Calculated properties

Formula	Symmetry	Case	Functional	Result
MgLa2Zn3In4	C222	-	r2SCAN+rVV10+SOC	mean density of states in a window of roughly ±0.4 eV centred on EF 0.326 states/eV per atom
quaternary Heusler CoMnRhSn (110) surface	-	slab thickness = 6.4 Å	PBEsol	work function Φ 4.58 eV
C2UV (100) surface	Pnma	slab thickness = 5.5 Å	PBEsol+SOC	work function Φ 3.60 eV
Ba2Sr2Zn	Fmmm	-	SevenNet-l3i5 (machine-learned potential)	V/N 49.9 Å3/atom
Al4Co3Ni3Ta2	I4/mmm	-	WC	mean density of states in a window of roughly ±0.4 eV centred on EF 0.673 states/eV per atom
CaAg2In	P63/mmc	(10-10) surface, 4.1 Å film	r2SCAN	theoretical E_gap 0.00 eV
SrAu2SiSe4	I222	(100) surface, 9.8 Å film	HSE06	theoretical min. direct gap 2.581 eV
Hf6PSi2	P31m	neutral silicon-on-phosphorus antisite, 54-site supercell	HSE06	mean density of states in a window of roughly ±0.4 eV centred on EF 0.245 states/eV per atom
Li2CaI4	C2/m	(010) surface, 11.4 Å film	LDA	electron affinity 2.83 eV
ordered Ba0.8Sr0.2Zn	P4/mmm	-	PET-OMAD-S (machine-learned potential)	incompressibility 25 GPa
Al6AsSb5 (100) surface	C2	slab thickness = 6.4 Å	HSE12	valence band maximum below the vacuum level 5.62 eV
AuKTe	P63/mmc	-	SevenNet-l3i5 (machine-learned potential)	formation energy per atom -0.70 eV/atom